First-principles data

When ordered In0.5Ga0.5S [#11] is calculated with HSE06, the volume per atom is 29.1 Å3/atom.
We ran PBEsol on a neutral Co vacancy (next to 4 Co and 8 Pt) in Co3Pt5 [Cmmm] (32-atom cell) and found that its D(E) averaged from about 0.4 eV below to about 0.4 eV above EF is 1.250 states/eV per atom, its degree of spin polarisation around EF is -44.86 %, its total magnetization of the cell is 27.69 μ_B and its maximum spin magnetic moment on a single atom is 1.964 μ_B.
We ran HSE12s on the (010) surface of Bi2Te2Se [P21/m] (8.7 Å film) (remark: doubtful: the cells may differ in a second way, such as a distortion that only some of them made, so their differences needn't come from the stated change) and found that its computed smallest direct gap is 1.159 eV. Experimentally, Bi2Te2Se (R-3m) has a band gap of 0.3 eV (n-type).
We ran LDA on the (10-10) surface of Ga3 Ge2 Ni1 Sc3 [#189] (5.7 Å film) and found that its work function is 3.87 eV.
We ran HISS on Ba1 Mn1 O8 S2 [#148] and found that its computed width of the largest electronic gap close to EF is 7.367 eV, its computed electronic gap between occupied and empty levels is 7.367 eV and its maximum spin magnetic moment on a single atom is 4.519 μ_B.
When neutral antisite Se on the Sn sublattice (SeSn) (next to 4 Se and 2 Te) in Ge3 Se4 Sn2 Te1 [#8] (30-atom cell, from the pure elements) is calculated with PBEsol, the ΔEf is 1.56 eV.
We ran PET-MAD-S 1.6 (machine-learned potential) on At2 Cs2 O1 Rb2 [#139] and found that its G_Hill is 6.11 GPa, its Hill Young's modulus EH is 15.02 GPa, its C11 is 20.01 GPa, its C12 is 3.79 GPa, its C13 is 4.16 GPa and its C33 is 18.73 GPa.
When Cl substituting for O in FeVO4 [I-4m2] (1 in 16) is calculated with HSE06, the computed width of the largest electronic gap close to EF is 1.720 eV, the computed electronic gap between occupied and empty levels is 0.866 eV, the total magnetization of the cell is 0.999 μ_B and the maximum spin magnetic moment on a single atom is 4.104 μ_B. Experimentally, undoped FeVO4 (P-1) has an optical gap of 2.1 eV.
We ran PBEsol on a neutral vacancy on the Si sublattice (VSi) (8-fold site) in Ca2 Pt4 Sc1 Si3 [#21] (30-atom cell, from the pure elements) and found that its ΔEf is 2.35 eV.
When Fe3 Ni1 V2 Zn6 [#107] is calculated with PBEsol (remark: doubtful), the volume per atom is 12.3 Å3/atom.
When FrRbK2Br2Cl2 [P2/m] is calculated with M06-SX, the computed energy gap is 5.58 eV.
When a Nb substitutional on Ta (NbTa) (next to 13 Ta and 1 Te) in a sheet of Ta5 Te2 (1 in 20) is calculated with r2SCAN, the D(E) averaged from about 0.4 eV below to about 0.4 eV above EF is 0.639 states/eV per atom.
We ran PBEsol on a (001)-oriented film of Fe2 Pt1 (about 11 Å thick, with Ni for the outermost Fe) and found that its mean distance to the closest neighbouring atom is 2.522 Å, its out-of-plane distance between the outermost atoms is 9.198 Å and its substituent–host nearest-neighbor distance in the film is 2.458 Å.
When a sheet of HfS2 is calculated with HSE06, the computed width of the largest electronic gap close to EF is 1.884 eV and the computed electronic gap between occupied and empty levels is 1.884 eV.
We ran PBEsol on a Ba substitutional on Fr (BaFr) in F3 Fr1 K2 [#164] (1 in 9) (remark: doubtful) and found that its total magnetization of the cell is 0.500 μ_B and its maximum spin magnetic moment on a single atom is 0.012 μ_B.
When the (010) surface of Fe1 Pt2 Zr5 [#55] (10.3 Å film) is calculated with HISS, the work function is 3.52 eV.
When the (100) surface of Ir3 Zn7 [#12] (20.0 Å film) is calculated with BEEF-vdW (remark: doubtful: it includes the strain energy of another functional's geometry), the specific surface energy is 1.59 J m-2.
When the (010) surface of Ge1 O2 [#9] (4.5 Å film) is calculated with HSE06, the E_vac − E_CBM is 4.08 eV.
When a 2D form of Ge1 Te1 [#166] (2 layers) is calculated with r²SCAN+rVV10, the ionisation energy is 4.21 eV.
We ran optB88-vdW on low-temperature triclinic IrTe2 and found that its D(E) averaged from about 0.4 eV below to about 0.4 eV above EF is 0.443 states/eV per atom.
We ran r2SCAN on the (11-20) surface of Co4 Ni1 Pd1 [#187] (5.1 Å film) and found that its D(E) averaged from about 0.2 eV below to about 0.2 eV above EF is 0.865 states/eV per atom and its maximum spin magnetic moment on a single atom is 2.151 μ_B.
We ran LDA on the (010) surface of AgInZrTe3 [P21/m] (8.2 Å film) and found that its ionisation energy is 5.20 eV.
When a neutral vacancy on the Zr sublattice (VZr) in Al1 Ni6 Zr1 [#123] (32-atom cell, from the pure elements) is calculated with r2SCAN, the ΔEf is 4.27 eV.
We ran MS-B86bl on a S substitutional on N (SN) in Ga1 In1 N2 Sc4 [#187] (1 in 8) and found that its substitution energy E_sub is 0.61 eV.
When As1 P2 Sr1 [#8] is calculated with HSE06 (remark: doubtful: it includes the strain energy of another functional's geometry), the enthalpy of formation is -0.69 eV atom⁻¹.
When a neutral vacancy on the Sr sublattice (VSr) in Al1 Ge3 Sr2 Zn4 [#115] (30-atom cell, from the pure elements) is calculated with PET-MAD-S 1.6 (machine-learned potential), the ΔEf is 3.13 eV.
When a neutral vacancy on the Y sublattice (VY) in As1 Pd1 Y1 [#157] (27-atom cell) is calculated with r2SCAN, the computed electronic gap between occupied and empty levels is 0.000 eV.
When As1 Sb4 Te7 [#164] is calculated with r²SCAN+D3(BJ), the lattice constant a is 4.325 Å and the c lattice constant is 23.23 Å.
We ran BEEF-vdW on YNiSi [I41md] and found that its D(E) averaged from about 0.4 eV below to about 0.4 eV above EF is 0.716 states/eV per atom.
When Ga substituting for Zn in TiFe4Zn [F-43m] (1 in 4) is calculated with r²SCAN+rVV10 (remark: doubtful: it includes the strain energy of another functional's geometry), the substitution energy E_sub is -0.60 eV.
We ran HSEsol+SOC on a (100)-oriented film of Cu1 Ir2 Nb1 (about 8 Å thick ({110} on the underlying tetragonal axes)) and found that its work function is 4.60 eV.
We ran BEEF-vdW on Al5 Ba2 Sn1 Sr3 [#187] and found that its D(E) averaged from about 0.4 eV below to about 0.4 eV above EF is 0.399 states/eV per atom.